bare Cu(111) versus amorphous SiO2 with 4.1 OH per nm², initial uptake of MoCl5 after the inhibitor (dimethylamino)trimethylsilane (100 Pa; a layer with a one-molecule gap in each cell wherever it stays), precursor at 10 Pa by transition-state theory on optB88-vdW//r2SCAN+rVV10 (no better than guessing on published processes) (remark: r2SCAN+rVV10 missed its lab check on sticking probabilities; first steps on ideal surfaces, not a film's selectivity; one patch of a glass that a learned potential made; the slab has a lower form; this approach missed its lab check on selectivity) => log10 of the uptake rate on Cu(111) over that on SiO2 (250 °C) 5.6